Calculated properties

* ZrSiC2 (space group R3m), +0.75% uniaxial strain along [0001]: GGA-PBEsol electron effective mass 0.49 electron masses
* ScYN2 (space group No. 115): GGA-PBEsol electron effective mass 0.74 electron masses
* Cd3MgTe4 (space group No. 215): r²SCAN electron effective mass 0.12 electron masses
* HfSiC2 (space group No. 156): GGA-PBEsol electron effective mass 0.34 electron masses
* zinc blende AlP (space group No. 216): SCAN electron effective mass 0.32 electron masses
* cubic SrF2 (space group No. 225): GLLB-SC electron effective mass 0.57 electron masses
* zinc-blende CdTe (space group F-43m): MS2 electron effective mass 0.08 electron masses; vs lab value: electron mass 0.106 m_e
* ZnCd3S4 (space group No. 115): GGA-PBE electron effective mass 0.13 electron masses
* AlB2N2P (space group No. 156): r²SCAN electron effective mass 0.40 electron masses
* WBeO4 (space group No. 216): optB86b-vdW electron effective mass 2.77 electron masses
* InScYN3 (space group No. 156): LAK electron effective mass 0.51 electron masses
* half-Heusler CoTiSb (space group No. 216), (001)-plane biaxial strain: +2.4%: DFT-LDA (remark: doubtful) electron effective mass 2.40 electron masses
* rutile MgF2 (space group No. 136), uniaxial ε_[001] = +2%, ε⊥ = 0: PBEsol+D3 electron effective mass 0.52 electron masses
* ScYAl2N4 (space group R3m): GGA-PBEsol (remark: doubtful: the gap is so narrow that the bands may be inverted) electron effective mass 0.30 electron masses
* rutile SnO2: DFT-LDA electron effective mass 0.18 electron masses; vs lab value: electron mass 0.3 m_e (density-of-states)
* B1 BaTe: PBE+D3(BJ) electron effective mass 0.29 electron masses